crystal, symmetry, case, method, isotropic ¹³C hyperfine coupling constant [MHz], anisotropic ¹³C HFC A_aniso (A∥ = A_iso + 2A_aniso) [MHz], site spin magnetisation (Voronoi-cell integration) [electrons]
C, Fd-3m, "Ge on C's site next to a vacancy of C, charge +1, spin 1/2, about C2h symmetry, nucleus: C with 3 C at 1.51 to 1.52 Å and 1 Ge at 2.04 Å, 2.76 Å from the atom with the most spin, mean of 4 alike", PBEsol on HSE06 geometries, 17.8, 7.17, 0.060